[DFT-PBEsol] Zn2Cd3BeS6 in P3m1 (remark: without LO-TO splitting): highest-frequency Γ mode without LO–TO splitting = 598 cm^-1
[PBE+D3(BJ)] ZrSnS2Se2 in P2/m (remark: without LO-TO splitting): highest-frequency Γ mode without LO–TO splitting = 309 cm^-1